Computed values

amorphous indium gallium zinc oxide with an atomic ratio of In:Ga:Zn = 1:4:1, O atom (neighbours Ga at 1.83 Å (which has 4 O), Zn at 1.98 Å (5 O), In at 2.12 Å (5 O); 3.23 Å from the defect) at an O vacancy holding one H (charge 0; as H on metal; the missing O was bonded to 1 In, 1 Ga and 1 Zn; nearest metals In at 1.9 Å, Ga at 1.9 Å, Zn at 2.3 Å, Ga at 3.5 Å and Ga at 3.7 Å) by HSE06 on r2SCAN geometries (remark: not checked against measurements; a learned potential made the glass; it may ionize in a larger cell; this form is never the stable one in HSE06) -> isotropic ¹⁷O hyperfine coupling -67.7 MHz, principal ¹⁷O hyperfine value (smallest in size) -59.6 MHz, principal ¹⁷O hyperfine value (middle in size) -60.2 MHz, principal ¹⁷O hyperfine value (largest in size) -83.1 MHz
amorphous InGaZnO4 (cooled at 3 K/ps), O atom (neighbours Ga at 1.87 Å (which has 4 O), Zn at 1.98 Å (4 O), In at 2.14 Å (5 O), Ga at 2.20 Å (5 O); 2.88 Å from the defect) at an O vacancy with one H 2.5 Å away (charge 0; as H on metal; the missing O was bonded to 3 In; the metals nearest to the vacant site are In at 2.1 Å, In at 2.1 Å, In at 2.2 Å, Zn at 2.9 Å and Ga at 3.5 Å) by r2SCAN (remark: not checked against measurements; a learned potential made the glass; it may ionize in a larger cell; this form is never the stable one in HSE06) -> isotropic ¹⁷O hyperfine coupling -40.4 MHz, principal ¹⁷O hyperfine value (smallest in size) -34.8 MHz, principal ¹⁷O hyperfine value (middle in size) -34.9 MHz, principal ¹⁷O hyperfine value (largest in size) -51.5 MHz
amorphous indium gallium zinc oxide with an atomic ratio of In:Ga:Zn = 2:1:1, O atom (neighbours Ga at 1.83 Å (which has 4 O), In at 2.10 Å (2 O), In at 2.12 Å (6 O); 3.21 Å from the defect) at an O vacancy holding one H (charge 0; as H on metal; the missing O was bonded to 1 In, 1 Ga and 1 Zn; nearest metals Ga at 1.7 Å, Zn at 1.9 Å, In at 2.5 Å, In at 3.7 Å and In at 3.9 Å) by HSE06 on r2SCAN geometries (remark: not checked against measurements; a learned potential made the glass; it may ionize in a larger cell; this form is never the stable one in HSE06) -> isotropic ¹⁷O hyperfine coupling -55.0 MHz, principal ¹⁷O hyperfine value (smallest in size) -46.0 MHz, principal ¹⁷O hyperfine value (middle in size) -46.7 MHz, principal ¹⁷O hyperfine value (largest in size) -72.2 MHz
amorphous indium gallium oxide with an atomic In:Ga ratio of 1:2, O atom (neighbours Ga at 1.86 Å (which has 4 O), Ga at 1.98 Å (4 O), In at 2.14 Å (6 O); 3.08 Å from the defect) at an O vacancy holding one H (charge 0; as H on metal; the missing O was bonded to 1 In and 2 Ga; nearest metals Ga at 1.7 Å, Ga at 1.9 Å, Ga at 3.0 Å, Ga at 3.2 Å and In at 3.3 Å) by HSE06 on r2SCAN geometries (remark: not checked against measurements; a learned potential made the glass; it may ionize in a larger cell; this form is never the stable one in HSE06) -> isotropic ¹⁷O hyperfine coupling -88.0 MHz, principal ¹⁷O hyperfine value (smallest in size) -74.0 MHz, principal ¹⁷O hyperfine value (middle in size) -74.0 MHz, principal ¹⁷O hyperfine value (largest in size) -117 MHz
Ga2O3 (amorphous), O atom (neighbours Ga at 1.88 Å (which has 4 O), Ga at 1.91 Å (3 O), Ga at 1.95 Å (4 O); 2.7 Å from the defect) at an O vacancy holding one H (charge 0; as H on metal; the missing O was bonded to 3 Ga; nearest metals Ga at 1.9 Å, Ga at 2.1 Å, Ga at 2.1 Å, Ga at 3.1 Å and Ga at 3.6 Å) by LAK on r2SCAN geometries (remark: not checked against measurements; a learned potential made the glass; this form is never the stable one in HSE06) -> isotropic ¹⁷O hyperfine coupling -127 MHz, principal ¹⁷O hyperfine value (smallest in size) -119 MHz, principal ¹⁷O hyperfine value (middle in size) -119 MHz, principal ¹⁷O hyperfine value (largest in size) -143 MHz
amorphous indium gallium zinc oxide with an atomic ratio of In:Ga:Zn = 1:1:2, O atom (neighbours Ga at 1.88 Å (which has 4 O), Ga at 1.91 Å (3 O), Zn at 2.01 Å (4 O); 5.33 Å from the defect) at an O vacancy holding one H (charge 0; as H on metal; the missing O was bonded to 2 Ga and 1 Zn; nearest metals Ga at 1.5 Å, Zn at 2.0 Å, In at 3.0 Å, Zn at 3.2 Å and Zn at 3.3 Å) by HSE06 on r2SCAN geometries (remark: not checked against measurements; a learned potential made the glass; this form is never the stable one in HSE06) -> isotropic ¹⁷O hyperfine coupling -107 MHz, principal ¹⁷O hyperfine value (smallest in size) -97.0 MHz, principal ¹⁷O hyperfine value (middle in size) -97.0 MHz, principal ¹⁷O hyperfine value (largest in size) -127 MHz
amorphous indium gallium oxide with an atomic In:Ga ratio of 1:5, O atom (neighbours Ga at 1.85 Å (which has 4 O), Ga at 1.88 Å (3 O), Ga at 1.90 Å (5 O); 2.54 Å from the defect) at an O vacancy holding one H (charge 0; as H on metal; the missing O was bonded to 4 Ga; nearest metals Ga at 1.9 Å, Ga at 2.1 Å, Ga at 2.5 Å, Ga at 2.5 Å and Ga at 2.6 Å) by LAK on r2SCAN geometries (remark: not checked against measurements; a learned potential made the glass; it may ionize in a larger cell; this form is never the stable one in HSE06) -> isotropic ¹⁷O hyperfine coupling -86.0 MHz, principal ¹⁷O hyperfine value (smallest in size) -79.0 MHz, principal ¹⁷O hyperfine value (middle in size) -79.0 MHz, principal ¹⁷O hyperfine value (largest in size) -101 MHz
amorphous indium gallium zinc oxide with an atomic ratio of In:Ga:Zn = 5:1:6, O atom (neighbours Zn at 1.99 Å (which has 4 O), Zn at 2.02 Å (4 O), In at 2.11 Å (3 O), In at 2.19 Å (6 O); 3.36 Å from the defect) at an O vacancy holding one H (charge 0; as H on metal; the missing O was bonded to 2 In and 2 Zn; nearest metals In at 1.7 Å, In at 2.1 Å, Zn at 2.5 Å, Zn at 2.7 Å and Zn at 2.9 Å) by HSE06 on r2SCAN geometries (remark: not checked against measurements; a learned potential made the glass; it may ionize in a larger cell; this form is never the stable one in HSE06) -> isotropic ¹⁷O hyperfine coupling -43.1 MHz, principal ¹⁷O hyperfine value (smallest in size) -31.4 MHz, principal ¹⁷O hyperfine value (middle in size) -31.6 MHz, principal ¹⁷O hyperfine value (largest in size) -66.2 MHz